Calculated properties

Compound; Space group; Case; Functional; Remark; CBM effective mass [m_e]
ordered Cd0.25Zn0.75S0.5Se0.5; Cmm2, #35; +0.8% equibiaxial strain in (100); PBE; -; 0.11
ScPb2TaO6; Amm2, #38; -; PBEsol; doubtful; 0.87